Simulation summary

formula & system & functional & remark & result \\
\hline
perovskite SrZrO3 with 1 Zr replaced by Ce in a supercell of 8 formula units & space group P-1, zero stress, pseudocubic axes with a ≤ b ≤ c & PBEsol on r2SCAN+rVV10 geometries & not checked against measurements & average cerium Born charge along a 5.36 e; mean Born effective charge Z*_bb of Ce 5.33 e; average Born effective charge of Ce along the c axis 5.44 e; average oxygen Born charge along a -2.78 e; mean Born effective charge Z*_bb of O -2.80 e; average Born effective charge of O along the c axis -2.79 e \\
Ga-Zn-O in the amorphous phase (Ga:Zn at. ratio 2:1) & Ga atom (bonded to 4 O; 3.87 Å from the defect) at interstitial H (charge -1; as a hydroxyl; nearest metals Ga at 2.4 Å, Zn at 2.7 Å, Ga at 2.7 Å, Ga at 3.0 Å and Zn at 3.1 Å) & r2SCAN & such values missed their lab check; a learned potential made the glass; metals trap two of the electrons & gallium-71 quadrupolar coupling C_Q 14.0 MHz; asymmetry η_Q of the quadrupole coupling tensor 0.64 \\
O vacancy with added NH near the a-SiO2/a-InGaZnO4 interface & depth in a-SiO2 = 0.3 Å, relative to interface 1 & r2SCAN & one site in one model; a nearby site is lower; a lower state of another sort isn't counted; not checked against measurements & BE w.r.t. free NH radical (E_F at amorphous InGaZnO4 CB minimum, positive = bound) 5.69 eV \\
O-site F dopant in a-Ga2O3 & O site originally coordinated by four Ga atoms at 1.86, 1.94, 2.05 and 2.08 Å & HSE06 & a learned potential made the glass; not checked against measurements; one site in one model; a lower form of another sort isn't counted & Fermi level, counted upwards from the conduction band minimum, at which the ion takes two electrons and parts into a neutral O vacancy and a distant ion (charge +1) -0.45 eV \\